{"formula": "Th2Al2Se", "sg": "R-3m, no. 166", "xc": "r2SCAN+rVV10", "bare conduction-electron plasma energy Ep [eV]": 3.57, "minimum Drude plasma frequency over polarization directions [eV]": 2.99, "lowest volume plasmon energy Ep [eV]": 14.16, "LSPR quality factor −ε′/ε″ (λ = 633 nm)": 0.17, "αs (opaque sample) [%]": 45, "VLT (10 nm film) [%]": 34}
{"formula": "BaMg2Au3", "sg": "Cmcm, no. 63", "xc": "DFT (r2SCAN)", "bare conduction-electron plasma energy Ep [eV]": 3.62, "minimum Drude plasma frequency over polarization directions [eV]": 3.26, "lowest volume plasmon energy Ep [eV]": 8.16, "LSPR quality factor −ε′/ε″ (λ = 633 nm)": 0.67, "αs (opaque sample) [%]": 34, "VLT (10 nm film) [%]": 33}
{"formula": "Ca2Cu7Ga", "sg": "P-4m2, no. 115", "xc": "DFT (r2SCAN)", "bare conduction-electron plasma energy Ep [eV]": 5.54, "minimum Drude plasma frequency over polarization directions [eV]": 4.84, "lowest volume plasmon energy Ep [eV]": 11.23, "LSPR quality factor −ε′/ε″ (λ = 633 nm)": 1.7, "αs (opaque sample) [%]": 24, "VLT (10 nm film) [%]": 40}
{"formula": "BaCu3In3", "sg": "Pmmn, no. 59", "xc": "DFT (r2SCAN)", "bare conduction-electron plasma energy Ep [eV]": 4.15, "minimum Drude plasma frequency over polarization directions [eV]": 3.20, "lowest volume plasmon energy Ep [eV]": 11.11, "LSPR quality factor −ε′/ε″ (λ = 633 nm)": 0.69, "αs (opaque sample) [%]": 33, "VLT (10 nm film) [%]": 29}
{"formula": "Sr4Zn3Si5", "sg": "P-6m2, no. 187", "xc": "DFT (r2SCAN)", "bare conduction-electron plasma energy Ep [eV]": 3.50, "minimum Drude plasma frequency over polarization directions [eV]": 0.43, "lowest volume plasmon energy Ep [eV]": 12.24, "αs (opaque sample) [%]": 55, "VLT (10 nm film) [%]": 36, "spectral extent of optical hyperbolicity [eV]": 0.55}
{"formula": "BaPd6Sb4", "sg": "P-6m2, no. 187", "xc": "DFT (r2SCAN)", "bare conduction-electron plasma energy Ep [eV]": 3.89, "minimum Drude plasma frequency over polarization directions [eV]": 3.55, "lowest volume plasmon energy Ep [eV]": 13.18, "LSPR quality factor −ε′/ε″ (λ = 633 nm)": 0.49, "αs (opaque sample) [%]": 40, "VLT (10 nm film) [%]": 41}
{"formula": "PtBi5", "sg": "Cm", "xc": "r2SCAN+rVV10", "bare conduction-electron plasma energy Ep [eV]": 3.94, "minimum Drude plasma frequency over polarization directions [eV]": 3.12, "lowest volume plasmon energy Ep [eV]": 15.24, "LSPR quality factor −ε′/ε″ (λ = 633 nm)": 0.36, "αs (opaque sample) [%]": 31, "VLT (10 nm film) [%]": 14}
{"formula": "Sc2Au4ZnAl", "sg": "R-3m, no. 166", "xc": "DFT (r2SCAN)", "bare conduction-electron plasma energy Ep [eV]": 5.57, "minimum Drude plasma frequency over polarization directions [eV]": 5.49, "lowest volume plasmon energy Ep [eV]": 12.67, "LSPR quality factor −ε′/ε″ (λ = 633 nm)": 1.1, "αs (opaque sample) [%]": 31, "VLT (10 nm film) [%]": 44}
{"formula": "HfNiPdSn", "sg": "F-43m, no. 216", "xc": "DFT (r2SCAN)", "bare conduction-electron plasma energy Ep [eV]": 4.15, "lowest volume plasmon energy Ep [eV]": 14.27, "αs (opaque sample) [%]": 51, "VLT (10 nm film) [%]": 30, "average imaginary part of the interband relative permittivity (800–2500 nm)": 20}
{"formula": "Ba3Pd3Sn", "sg": "Cmcm, no. 63", "xc": "DFT (r2SCAN)", "bare conduction-electron plasma energy Ep [eV]": 2.21, "minimum Drude plasma frequency over polarization directions [eV]": 1.45, "lowest volume plasmon energy Ep [eV]": 9.21, "αs (opaque sample) [%]": 48, "VLT (10 nm film) [%]": 37, "spectral extent of optical hyperbolicity [eV]": 0.00}
{"formula": "YScSb2", "sg": "R-3m, no. 166", "xc": "r2SCAN+rVV10", "bare conduction-electron plasma energy Ep [eV]": 2.52, "lowest volume plasmon energy Ep [eV]": 15.27, "αs (opaque sample) [%]": 58, "VLT (10 nm film) [%]": 32, "spectral extent of optical hyperbolicity [eV]": 0.00, "average imaginary part of the interband relative permittivity (800–2500 nm)": 9.8}
{"formula": "Ca2MgZn5", "sg": "Cmcm, no. 63", "xc": "DFT (r2SCAN)", "bare conduction-electron plasma energy Ep [eV]": 4.51, "minimum Drude plasma frequency over polarization directions [eV]": 3.53, "lowest volume plasmon energy Ep [eV]": 11.09, "LSPR quality factor −ε′/ε″ (λ = 633 nm)": 1.2, "αs (opaque sample) [%]": 25, "VLT (10 nm film) [%]": 35}
{"formula": "Sr4Au2N", "sg": "I4/mmm, no. 139", "xc": "DFT (r2SCAN)", "bare conduction-electron plasma energy Ep [eV]": 2.70, "minimum Drude plasma frequency over polarization directions [eV]": 2.37, "lowest volume plasmon energy Ep [eV]": 3.32, "spectral width of the transmission window above the plasmon [eV]": 0.00, "LSPR quality factor −ε′/ε″ (λ = 633 nm)": 0.02, "αs (opaque sample) [%]": 55}
{"formula": "Y8P3Te3S", "sg": "R-3m", "xc": "r2SCAN+rVV10", "bare conduction-electron plasma energy Ep [eV]": 2.40, "minimum Drude plasma frequency over polarization directions [eV]": 1.55, "lowest volume plasmon energy Ep [eV]": 16.17, "αs (opaque sample) [%]": 58, "VLT (10 nm film) [%]": 53, "spectral extent of optical hyperbolicity [eV]": 0.00}
{"formula": "Cu3Ag", "sg": "P2_1/m, no. 11", "xc": "DFT (r2SCAN)", "bare conduction-electron plasma energy Ep [eV]": 8.49, "minimum Drude plasma frequency over polarization directions [eV]": 8.42, "LSPR quality factor −ε′/ε″ (λ = 633 nm)": 1.7, "αs (opaque sample) [%]": 18, "VLT (10 nm film) [%]": 44, "spectral extent of optical hyperbolicity [eV]": 0.00}
{"formula": "YCuZnAl", "sg": "F-43m", "xc": "DFT (r2SCAN)", "bare conduction-electron plasma energy Ep [eV]": 5.95, "lowest volume plasmon energy Ep [eV]": 14.28, "interband threshold energy Eib [eV]": 0.50, "αs (opaque sample) [%]": 43, "VLT (10 nm film) [%]": 17, "average imaginary part of the interband relative permittivity (800–2500 nm)": 7.2}
{"formula": "Ba2InSn7", "sg": "P-4m2, no. 115", "xc": "DFT (r2SCAN)", "bare conduction-electron plasma energy Ep [eV]": 4.96, "minimum Drude plasma frequency over polarization directions [eV]": 1.55, "lowest volume plasmon energy Ep [eV]": 11.07, "LSPR quality factor −ε′/ε″ (λ = 633 nm)": 0.03, "αs (opaque sample) [%]": 36, "VLT (10 nm film) [%]": 20}
{"formula": "LaPdAl3", "sg": "Pnma, no. 62", "xc": "DFT (r2SCAN)", "bare conduction-electron plasma energy Ep [eV]": 3.43, "minimum Drude plasma frequency over polarization directions [eV]": 2.30, "lowest volume plasmon energy Ep [eV]": 13.69, "αs (opaque sample) [%]": 43, "VLT (10 nm film) [%]": 21, "spectral extent of optical hyperbolicity [eV]": 0.00}
{"formula": "Ta6RhPt5", "sg": "Immm, no. 71", "xc": "DFT (r2SCAN)", "bare conduction-electron plasma energy Ep [eV]": 6.17, "minimum Drude plasma frequency over polarization directions [eV]": 6.01, "lowest volume plasmon energy Ep [eV]": 14.27, "LSPR quality factor −ε′/ε″ (λ = 633 nm)": 0.05, "αs (opaque sample) [%]": 38, "VLT (10 nm film) [%]": 15}
{"formula": "Mg2MnNbN4", "sg": "P2/m, no. 10", "xc": "DFT (r2SCAN)", "bare conduction-electron plasma energy Ep [eV]": 2.75, "minimum Drude plasma frequency over polarization directions [eV]": 1.99, "lowest volume plasmon energy Ep [eV]": 1.00, "spectral width of the transmission window above the plasmon [eV]": 0.00, "αs (opaque sample) [%]": 69, "VLT (10 nm film) [%]": 54}
{"formula": "CaPd4In", "sg": "F-43m, no. 216", "xc": "DFT (r2SCAN)", "bare conduction-electron plasma energy Ep [eV]": 4.21, "lowest volume plasmon energy Ep [eV]": 8.74, "LSPR quality factor −ε′/ε″ (λ = 633 nm)": 0.42, "αs (opaque sample) [%]": 35, "VLT (10 nm film) [%]": 22, "average imaginary part of the interband relative permittivity (800–2500 nm)": 45}
{"formula": "Ba6SrMg5", "sg": "Immm, no. 71", "xc": "DFT (r2SCAN)", "bare conduction-electron plasma energy Ep [eV]": 2.01, "minimum Drude plasma frequency over polarization directions [eV]": 1.69, "lowest volume plasmon energy Ep [eV]": 8.02, "LSPR quality factor −ε′/ε″ (λ = 633 nm)": 0.44, "αs (opaque sample) [%]": 41, "VLT (10 nm film) [%]": 45}
{"formula": "BaCa5Zn4", "sg": "P4/mmm", "xc": "DFT (r2SCAN)", "bare conduction-electron plasma energy Ep [eV]": 4.27, "minimum Drude plasma frequency over polarization directions [eV]": 3.11, "lowest volume plasmon energy Ep [eV]": 9.34, "LSPR quality factor −ε′/ε″ (λ = 633 nm)": 0.63, "αs (opaque sample) [%]": 32, "VLT (10 nm film) [%]": 42}
{"formula": "HfPtAu", "sg": "P4/nmm, no. 129", "xc": "DFT (r2SCAN)", "bare conduction-electron plasma energy Ep [eV]": 4.43, "minimum Drude plasma frequency over polarization directions [eV]": 3.61, "lowest volume plasmon energy Ep [eV]": 11.68, "αs (opaque sample) [%]": 55, "VLT (10 nm film) [%]": 30, "spectral extent of optical hyperbolicity [eV]": 0.00}
{"formula": "Hf2ZnN", "sg": "R-3m, no. 166", "xc": "DFT (r2SCAN)", "bare conduction-electron plasma energy Ep [eV]": 4.25, "minimum Drude plasma frequency over polarization directions [eV]": 3.62, "lowest volume plasmon energy Ep [eV]": 15.88, "αs (opaque sample) [%]": 45, "VLT (10 nm film) [%]": 22, "spectral extent of optical hyperbolicity [eV]": 0.00}
{"formula": "ScMgB4", "sg": "Immm", "xc": "DFT (r2SCAN)", "bare conduction-electron plasma energy Ep [eV]": 3.54, "minimum Drude plasma frequency over polarization directions [eV]": 2.61, "lowest volume plasmon energy Ep [eV]": 19.99, "αs (opaque sample) [%]": 53, "VLT (10 nm film) [%]": 36, "spectral extent of optical hyperbolicity [eV]": 0.25}
{"formula": "PdAg4Au4", "sg": "I4/mmm", "xc": "DFT (r2SCAN)", "bare conduction-electron plasma energy Ep [eV]": 6.73, "minimum Drude plasma frequency over polarization directions [eV]": 6.21, "LSPR quality factor −ε′/ε″ (λ = 633 nm)": 1.4, "αs (opaque sample) [%]": 24, "VLT (10 nm film) [%]": 43, "spectral extent of optical hyperbolicity [eV]": 0.00}
{"formula": "CaBe2Ge2-type GdIr2Si2", "xc": "DFT (r2SCAN)", "bare conduction-electron plasma energy Ep [eV]": 3.85, "minimum Drude plasma frequency over polarization directions [eV]": 2.19, "lowest volume plasmon energy Ep [eV]": 19.52, "LSPR quality factor −ε′/ε″ (λ = 633 nm)": 0.09, "αs (opaque sample) [%]": 45, "VLT (10 nm film) [%]": 31}
{"formula": "Ba3Au2Zn3", "sg": "Cmcm, no. 63", "xc": "DFT (r2SCAN)", "bare conduction-electron plasma energy Ep [eV]": 2.71, "minimum Drude plasma frequency over polarization directions [eV]": 1.99, "lowest volume plasmon energy Ep [eV]": 7.82, "LSPR quality factor −ε′/ε″ (λ = 633 nm)": 0.89, "αs (opaque sample) [%]": 35, "VLT (10 nm film) [%]": 43}
{"formula": "Ba2La3Se6", "sg": "C2/m", "xc": "r2SCAN+rVV10", "bare conduction-electron plasma energy Ep [eV]": 2.22, "minimum Drude plasma frequency over polarization directions [eV]": 2.15, "lowest volume plasmon energy Ep [eV]": 0.94, "spectral width of the transmission window above the plasmon [eV]": 0.77, "αs (opaque sample) [%]": 79, "VLT (10 nm film) [%]": 91}
{"formula": "TaV6Mo5", "sg": "Cmmm", "xc": "DFT (r2SCAN)", "bare conduction-electron plasma energy Ep [eV]": 6.34, "minimum Drude plasma frequency over polarization directions [eV]": 5.67, "lowest volume plasmon energy Ep [eV]": 11.22, "LSPR quality factor −ε′/ε″ (λ = 633 nm)": 0.01, "αs (opaque sample) [%]": 33, "VLT (10 nm film) [%]": 15}
{"formula": "LaY3Pt8", "sg": "P3m1, no. 156", "xc": "DFT (r2SCAN)", "bare conduction-electron plasma energy Ep [eV]": 2.71, "minimum Drude plasma frequency over polarization directions [eV]": 2.34, "αs (opaque sample) [%]": 42, "VLT (10 nm film) [%]": 20, "spectral extent of optical hyperbolicity [eV]": 0.00, "average imaginary part of the interband relative permittivity (800–2500 nm)": 45}